Simulation summary

With harmonic transition-state theory on optB88-vdW//rev-vdW-DF2, we obtain for Al(C2H5)F(a) → AlF(a) + C2H5(a) at the Al-terminated Ni2Al3(10-11) surface (remark: the same calculation in rev-vdW-DF2 missed its lab check on barriers; the barrier may be too low, as DFT didn't follow the whole path) a log10 k_fwd (s⁻¹) at 200 °C of 8.2, a log10 k_fwd (s⁻¹) at 300 °C of 8.9, a log10 k_fwd (s⁻¹) at 400 °C of 9.5 and a log10 of the backward rate constant in site⁻¹ s⁻¹ at 300 °C and unit coverages of 5.5. Calculations on the reaction Zr(C2H5)CpCl2* → ZrCpCl2* + C2H5* on Al-terminated D023-ZrAl3(110) with harmonic transition-state theory on r2SCAN+rVV10//rev-vdW-DF2 (remark: the same calculation in rev-vdW-DF2 missed its lab check on barriers; a bond is so stretched that an adsorbate may be little more than its pieces) yield a log10 k_fwd (s⁻¹) at 200 °C of 12.2, a log10 k_fwd (s⁻¹) at 300 °C of 12.3 and a log10 k_fwd (s⁻¹) at 400 °C of 12.3. Calculations on the surface reaction MoO(CH2CHCH2)_ads → MoO_ads + CH2CHCH2_ads over Mo(111) with harmonic transition-state theory on optB88-vdW//rev-vdW-DF2 (remark: the same calculation in rev-vdW-DF2 missed its lab check on barriers; DFT didn't follow the whole path) yield a log10 k_fwd (s⁻¹) at 200 °C of 8.2, a log10 k_fwd (s⁻¹) at 300 °C of 9.2, a log10 k_fwd (s⁻¹) at 400 °C of 9.9 and a log10 of the backward rate constant in site⁻¹ s⁻¹ at 300 °C and unit coverages of 9.4. Calculations on the dissociation of adsorbed SiCl2I2 into adsorbed SiClI2 and adsorbed Cl on the Si-terminated (021) surface of ZrSi2 (c < a < b setting) with harmonic transition-state theory on r2SCAN+rVV10//rev-vdW-DF2 (remark: the same calculation in rev-vdW-DF2 missed its lab check on barriers; the path may rise further; only an estimate, as no saddle converged) yield a log10 k_fwd (s⁻¹) at 200 °C of 10.2, a log10 k_fwd (s⁻¹) at 300 °C of 10.5, a log10 k_fwd (s⁻¹) at 400 °C of 10.7, a log10 of the backward rate constant in site⁻¹ s⁻¹ at 300 °C and unit coverages of -4.4 and a log10 of the fraction of gas-phase collisions with the surface that lead to reaction at 300 °C of -0.8. With harmonic transition-state theory on rev-vdW-DF2, we obtain for the elementary step Si3H8* → SiH3SiH2SiH2* + H* on CoSi2(111) (Si termination) with 1,4-diisopropyl-1,4-diazabutadiene pre-adsorbed at 0.7 per nm² (1.49 nm² cell, iPr-dad: 1,4-diisopropyl-1,4-diazabutadiene) (remark: this method missed its lab check on clean surfaces' barriers) a log10 k_fwd (s⁻¹) at 200 °C of 7.8, a log10 k_fwd (s⁻¹) at 300 °C of 8.6, a log10 k_fwd (s⁻¹) at 400 °C of 9.2 and a log10 γ (reaction probability per gas-phase collision with the surface, no blocking by the layer, 300 °C) of -2.3. With harmonic transition-state theory on r2SCAN+rVV10//rev-vdW-DF2, we obtain for the reaction HCOOH* → CHOH* + O* on Rh(111) precovered with 1.3 (Cp) per nm² (1.57 nm² cell) (remark: the same calculation in rev-vdW-DF2 missed its lab check on clean surfaces' barriers; the slab's lower magnetic state isn't used) a log10 k_fwd (s⁻¹) at 200 °C of 2.1, a log10 k_fwd (s⁻¹) at 300 °C of 3.8, a log10 k_fwd (s⁻¹) at 400 °C of 5.0 and a log10 of the backward rate constant in site⁻¹ s⁻¹ at 300 °C and unit coverages of 5.0. With harmonic transition-state theory on optB88-vdW//rev-vdW-DF2, we obtain for the reaction Al(C2H5)2(Cp)* → Al(C2H5)2* + (Cp)* on Al/Cu-terminated θ-CuAl2(101) (remark: the same calculation in rev-vdW-DF2 missed its lab check on barriers) a log10 k_fwd (s⁻¹) at 200 °C of 8.7, a log10 k_fwd (s⁻¹) at 300 °C of 9.5, a log10 k_fwd (s⁻¹) at 400 °C of 10.0, a log10 of the backward rate constant in site⁻¹ s⁻¹ at 300 °C and unit coverages of 8.3 and a log10 of the fraction of gas-phase collisions with the surface that lead to reaction at 300 °C of 0.0. With harmonic transition-state theory on optB88-vdW//rev-vdW-DF2, we obtain for the reaction (CH3)2NNH2* → N(CH3)2* + NH2* on Ir(111) precovered with 1.9 (EtCp) per nm² (1.61 nm² cell) (remark: the same calculation in rev-vdW-DF2 missed its lab check on clean surfaces' barriers; may be too fast, as any rise to the separated fragments isn't counted) a log10 k_fwd (s⁻¹) at 200 °C of 10.5, a log10 k_fwd (s⁻¹) at 300 °C of 10.8 and a log10 k_fwd (s⁻¹) at 400 °C of 11.0.